| compound | space group | theory | remark | formation energy per atom [eV/atom] |
|---|---|---|---|---|
| BaPbSc4O8 | F-43m | DFT (PBEsol) | - | -3.1 |
| WAu5 | Cmmm | TM | - | 0.4 |
| CuSn2As3 | Cc | r2SCAN meta-GGA | - | -0.1 |
| Pt4In3Ge | I4/mmm | rev-vdW-DF2 | doubtful: it includes the strain energy of another functional's geometry | -0.2 |
| BaSbO3 | C2/m | HSE06 hybrid DFT | - | -2.1 |
| Co4NiAl3 | P4mm | DFT (PBEsol) | - | -0.3 |
| Ca2ReO4 | I4/mmm | r2SCAN meta-GGA | - | -2.4 |
| Cu3ZnAl2 | Imma | DFT (PBEsol) | - | -0.2 |
| Cu12In3Sn | P4/mmm | DFT-LDA | doubtful: it includes the strain energy of another functional's geometry | 0.1 |
| ZrCoSi | P63mc | RPA@r²SCAN | - | -0.7 |
| InTlF6 | R-3 | HSE06 hybrid DFT | - | -2.3 |
| ordered HgSi0.25Ge0.75 | R3m | PET-OMat-S (machine-learned potential) | - | 0.3 |